Computed values

r²SCAN shifted to the HSE06 gap run on orthorhombic CaMn2AsN (space group Cmcm) finished: refractive index in the long-wavelength limit = 3.37, optical permittivity ε_opt = 11.4, index of refraction at 589 nm = 4.16, optical birefringence (λ → ∞) = 0.358, optical birefringence at 589 nm = 0.119, photon energy hν at the 1 per micron onset of direct absorption = 1.58 eV
r²SCAN run on rhombohedral In6SbO12 (space group R-3) finished: shear modulus = 46.1 GPa, tensile modulus = 127 GPa, Poisson ratio (ν) = 0.38, mass density = 7.13 g/cm³, inverse volume compressibility = 172 GPa, AU = 0.29